| crystal | space group | case | functional | remark | result |
|---|---|---|---|---|---|
| wurtzite AlN | P63mc | interstitial H next to interstitial N, charge -2 | r²SCAN | such values missed their lab check, which had only other elements | initial-state Al 2p core-level binding energy shift relative to the pristine crystal for an atom 1.3 Å from the defect center -1.60 eV; initial-state Al 2p core-level binding energy shift relative to the pristine crystal for an atom 2.0 Å from the defect center -1.61 eV; initial-state Al 2p core-level binding-energy shift relative to the perfect crystal (single atom 2.5 Å from the defect center, lower value of the 2 inequivalent sites at that distance) -1.27 eV; initial-state ΔEB(Al 2p) w.r.t. perfect crystal (one atom at r = 2.5 Å from defect center, higher-valued of 2 site types at this r) -1.19 eV; initial-state Al 2p core-level binding energy shift relative to the pristine crystal for an atom 2.7 Å from the defect center -0.61 eV; initial-state Al 2p core-level binding energy shift relative to the pristine crystal for an atom 2.8 Å from the defect center -0.75 eV |
| alpha-Al2O3 | - | (F_O + H_i) complex, in the q = -2 charge state | r²SCAN | such values missed their lab check, which had only other elements | initial-state Al 2p core-level binding energy shift relative to the pristine crystal for an atom 1.2 Å from the defect center -1.50 eV; initial-state Al 2p core-level binding energy shift relative to the pristine crystal for an atom 1.9 Å from the defect center -0.74 eV; initial-state Al 2p core-level binding energy shift relative to the pristine crystal for an atom 2.2 Å from the defect center -1.27 eV; initial-state Al 2p core-level binding energy shift relative to the pristine crystal for an atom 2.5 Å from the defect center -1.38 eV; initial-state Al 2p core-level binding energy shift relative to the pristine crystal for an atom 2.9 Å from the defect center -0.45 eV |